Computed values

GeInGaTe₄, two-dimensional crystal, same cell size and shape as GeBiGaTe₄ by r2SCAN => average nearest-neighbour interatomic distance 2.863 Å, thickness d from the bottommost to the topmost atom 10.13 Å, avg. NN distance at the In site (6 neighbors) 3.012 Å
CoVBaP₂ (space group I4̄m2), same cell size and shape as SrVCoP₂ by PBEsol => average nearest-neighbour interatomic distance 2.445 Å, avg. NN distance at the Ba site (20 neighbors) 3.440 Å
K3CeAs2S8 (space group P21/c), on the lattice of K3CeP2S8 by PBEsol => average nearest-neighbour interatomic distance 2.437 Å, avg. NN distance at the As site (4 neighbors) 2.183 Å
RhIr₃LaCa (space group R3̄m), same cell size and shape as SrCaIr₃Rh by r2SCAN => average nearest-neighbour interatomic distance 2.829 Å, avg. NN distance at the La site (16 neighbors) 3.203 Å
Zn₂Cd₅Se₇ (space group R3m), ε_biax = +1.5% in the (0001) plane, all other strains zero by HSE06 => average nearest-neighbour interatomic distance 2.598 Å, shortest bond length from Se to its first coordination sphere 2.476 Å, longest Se bond length in the first coordination shell 2.677 Å
β-SiC, ε_biax = +2% in the (111) plane, all other strains zero by PBEsol => average nearest-neighbour interatomic distance 1.895 Å, shortest bond length from C to its first coordination sphere 1.895 Å, longest C bond length in the first coordination shell 1.917 Å
MnMgO₂ (space group P2₁/m), +2.25% [100]/[010] shear strain by r2SCAN => average nearest-neighbour interatomic distance 2.113 Å, shortest bond length from Mg to its first coordination sphere 2.095 Å, longest Mg bond length in the first coordination shell 2.165 Å
AlSe, two-dimensional crystal, -1% in-plane biaxial strain by r2SCAN => average nearest-neighbour interatomic distance 2.438 Å, thickness d from the bottommost to the topmost atom 4.894 Å, shortest bond length from Se to its first coordination sphere 2.438 Å, longest Se bond length in the first coordination shell 2.438 Å